Crystal  Symmetry  Theory  Result
Ca3Ni2Sn4  C2/m  r2SCAN meta-GGA  bulk modulus K 58 GPa
Cs5GeP3  Pnma  r²SCAN+rVV10  centre of gravity of the occupied P 3p states with respect to the top of the valence band -1.18 eV